Within ωB97M-V//ωB97X-D3(BJ), gaseous Co(C2Me2)(CO)(NO) (name: (2-butyne)(carbonyl)(nitrosyl)cobalt) (remark: not checked against measurements; spin-contaminated) is found to have a vertical ionization potential of 7.34 eV and an adiabatic ionization potential of 6.89 eV. gaseous WH5 (name: tungsten pentahydride) was studied in PBE0-D3(BJ)//ωB97X-D3(BJ) (remark: not checked against measurements), where its vertical ionization potential equals 8.76 eV, its IE_ad (rearranged cation structure) equals 8.49 eV, its vertical EA equals 0.94 eV, its electron affinity E(optimized neutral) − E(optimized anion) equals 1.33 eV and its VDE of the anion equals 2.67 eV. Within CCSD(T)//ωB97X-D3(BJ), gaseous GeFI (name: fluoroiodogermylene) is found to have a vertical ionization potential of 9.77 eV. gaseous Ru(acac)(CO)2 (name: (acetylacetonato)dicarbonylruthenium) was studied in PBE0-D3(BJ)//ωB97X-D3(BJ) (remark: not checked against measurements), where its vertical ionization potential equals 8.20 eV, its adiabatic ionization potential equals 7.55 eV, its vertical EA equals 1.65 eV, its electron affinity E(optimized neutral) − E(optimized anion) equals 1.83 eV and its VDE of the anion equals 2.00 eV. gaseous C2F4 (name: tetrafluoroethylene) was studied in ωB97M-V//ωB97X-D3(BJ), where its vertical ionization potential equals 10.34 eV and its adiabatic ionization potential equals 9.77 eV. Within r2SCAN-D4//ωB97X-D3(BJ), gaseous ScI (name: scandium monoiodide) (remark: not checked against measurements; a ground state's spin is unsure) is found to have a vertical ionization potential of 6.52 eV and an electron affinity E(optimized neutral) − E(optimized anion) of 1.10 eV. Within B2GP-PLYP-D3(BJ)//ωB97X-D3(BJ), gaseous Bi(SiH3) (name: (silyl)bismuth) (remark: not checked against measurements) is found to have a vertical ionization potential of 7.71 eV, an adiabatic ionization potential of 7.53 eV, a vertical EA of 1.45 eV, an electron affinity E(optimized neutral) − E(optimized anion) of 1.52 eV and a VDE of the anion of 1.60 eV. gaseous CdCl2 (name: cadmium dichloride) was studied in ωB97M-V//ωB97X-D3(BJ), where its vertical ionization potential equals 11.47 eV. gaseous CrOF4 (name: tetrafluorooxochromium) was studied in ωB97M-V//ωB97X-D3(BJ) (remark: not checked against measurements; the double hybrid and the other functionals disagree; probably too low, as the hole spreads too widely), where its vertical ionization potential equals 14.41 eV. Within ωB97M-V//ωB97X-D3(BJ), gaseous InCl(NEtMe) (name: chloro(ethylmethylamido)indium) (remark: not checked against measurements) is found to have a vertical ionization potential of 8.42 eV, a vertical EA of 1.44 eV, an electron affinity E(optimized neutral) − E(optimized anion) of 2.50 eV and a VDE of the anion of 3.09 eV. gaseous SiMe3(iBu) (name: isobutyltrimethylsilane) was studied in PBE0-D3(BJ)//ωB97X-D3(BJ) (remark: not checked against measurements), where its vertical ionization potential equals 9.48 eV and its adiabatic ionization potential equals 8.55 eV. gaseous CF3I (name: trifluoroiodomethane) was studied in ωB97M-V//ωB97X-D3(BJ), where its vertical ionization potential equals 10.42 eV and its adiabatic ionization potential equals 10.15 eV. gaseous GeCl2(NHMe2) (name: dichloro(dimethylamine)germanium) was studied in r2SCAN-D4//ωB97X-D3(BJ) (remark: not checked against measurements), where its vertical ionization potential equals 8.77 eV, its adiabatic ionization potential equals 8.20 eV, its EA (adiabatic, anion made up of loosely associated fragments) equals 0.74 eV and its VDE (fragmented anion, loosely held together) equals 2.84 eV. gaseous AlCl(NH2)2 (name: diamidochloroaluminium) was studied in r2SCAN-D4//ωB97X-D3(BJ) (remark: this method's mean absolute error is over its lab check's limit), where its vertical ionization potential equals 9.17 eV. gaseous InMeBr (name: bromo(methyl)indium) was studied in B2GP-PLYP-D3(BJ)//ωB97X-D3(BJ) (remark: not checked against measurements), where its vertical ionization potential equals 7.78 eV, its adiabatic ionization potential equals 6.81 eV, its vertical EA equals 1.68 eV, its electron affinity E(optimized neutral) − E(optimized anion) equals 2.15 eV and its VDE of the anion equals 2.41 eV. Within CCSD(T)//ωB97X-D3(BJ), gaseous GeH3Ph (name: phenylgermane) (remark: not checked against measurements) is found to have a vertical ionization potential of 9.30 eV and an adiabatic ionization potential of 9.05 eV. gaseous GeH2(C2H4) (name: (ethylene)dihydridogermanium) was studied in r2SCAN-D4//ωB97X-D3(BJ) (remark: not checked against measurements), where its vertical ionization potential equals 8.36 eV, its adiabatic ionization potential equals 7.77 eV, its adiabatic electron affinity (AEA) for forming the rearranged anion equals 0.57 eV and its vertical detachment energy of the rearranged negative ion equals 1.27 eV. gaseous CoS (name: cobalt monosulfide) was studied in PBE0-D3(BJ)//ωB97X-D3(BJ) (remark: not checked against measurements), where its vertical ionization potential equals 8.31 eV, its adiabatic ionization potential equals 8.30 eV and its vertical EA equals 1.62 eV. Within CCSD(T)//ωB97X-D3(BJ), gaseous PH (name: phosphorus monohydride) (remark: not checked against measurements) is found to have a vertical ionization potential of 10.13 eV, an adiabatic ionization potential of 10.13 eV, a vertical EA of 0.96 eV, an electron affinity E(optimized neutral) − E(optimized anion) of 0.97 eV and a VDE of the anion of 0.96 eV. gaseous Hf(NEt2)3 (name: tris(diethylamido)hafnium) was studied in PBE0-D3(BJ)//ωB97X-D3(BJ) (remark: not checked against measurements), where its vertical ionization potential equals 5.17 eV and its IE_ad (rearranged cation structure) equals 4.60 eV. gaseous HOCO (name: hydroxyformyl radical) was studied in r2SCAN-D4//ωB97X-D3(BJ) (remark: not checked against measurements), where its vertical ionization potential equals 10.28 eV, its vertical EA equals 0.76 eV and its VDE of the anion equals 1.85 eV. gaseous CF2I2 (name: difluorodiiodomethane) was studied in PBE0-D3(BJ)//ωB97X-D3(BJ), where its vertical ionization potential equals 9.44 eV. Within ωB97M-V//ωB97X-D3(BJ), gaseous TaCl4(OCH2CF3) (name: tetrachloro(2,2,2-trifluoroethoxo)tantalum) (remark: not checked against measurements) is found to have a vertical ionization potential of 11.07 eV, an IE_ad (rearranged cation structure) of 9.93 eV, a vertical EA of 1.76 eV, an electron affinity E(optimized neutral) − E(optimized anion) of 2.54 eV and a VDE of the anion of 2.91 eV. gaseous RuH2(CO)3 (name: tricarbonyldihydridoruthenium) was studied in CCSD(T)//ωB97X-D3(BJ) (remark: not checked against measurements), where its vertical ionization potential equals 9.35 eV, its IE_ad (rearranged cation structure) equals 7.88 eV, its vertical EA equals 1.35 eV, its electron affinity E(optimized neutral) − E(optimized anion) equals 1.66 eV and its VDE of the anion equals 1.85 eV. Within r2SCAN-D4//ωB97X-D3(BJ), gaseous Ni(vtms)(CO)2 (name: dicarbonyl(vinyltrimethylsilane)nickel) (remark: not checked against measurements; the double hybrid and the other functionals disagree) is found to have a vertical ionization potential of 8.18 eV and an adiabatic ionization potential of 7.95 eV. gaseous Al(iPr)Cl2 (name: dichloro(isopropyl)aluminium) was studied in r2SCAN-D4//ωB97X-D3(BJ) (remark: this method's mean absolute error is over its lab check's limit), where its vertical ionization potential equals 9.59 eV. Within B2GP-PLYP-D3(BJ)//ωB97X-D3(BJ), gaseous FeO2 (name: iron dioxide) (remark: the double hybrid and the other functionals disagree; a ground state's spin is unsure) is found to have a vertical ionization potential of 11.42 eV. Within CCSD(T)//ωB97X-D3(BJ), gaseous In(NCO) (name: (isocyanato)indium) (remark: not checked against measurements) is found to have a vertical ionization potential of 9.72 eV, an adiabatic ionization potential of 9.35 eV, a vertical EA of 0.52 eV, an electron affinity E(optimized neutral) − E(optimized anion) of 0.64 eV and a VDE of the anion of 0.73 eV. gaseous ZnMeBr (name: bromo(methyl)zinc) was studied in PBE0-D3(BJ)//ωB97X-D3(BJ), where its vertical ionization potential equals 10.28 eV. gaseous Si(allyl)Cl3 (name: (allyl)trichlorosilane) was studied in PBE0-D3(BJ)//ωB97X-D3(BJ) (remark: not checked against measurements), where its vertical ionization potential equals 9.59 eV, its adiabatic ionization potential equals 9.04 eV, its electron affinity E(optimized neutral) − E(optimized anion) equals 0.48 eV and its VDE of the anion equals 2.65 eV. gaseous SnH(OMe) (name: hydrido(methoxo)tin) was studied in PBE0-D3(BJ)//ωB97X-D3(BJ) (remark: not checked against measurements), where its vertical ionization potential equals 8.95 eV, its adiabatic ionization potential equals 8.47 eV, its vertical EA equals 0.78 eV, its electron affinity E(optimized neutral) − E(optimized anion) equals 0.96 eV and its VDE of the anion equals 1.06 eV. gaseous Ir(N2) (name: (dinitrogen)iridium) was studied in r2SCAN-D4//ωB97X-D3(BJ) (remark: not checked against measurements), where its vertical ionization potential equals 8.45 eV, its adiabatic ionization potential equals 8.54 eV and its vertical EA equals 1.20 eV.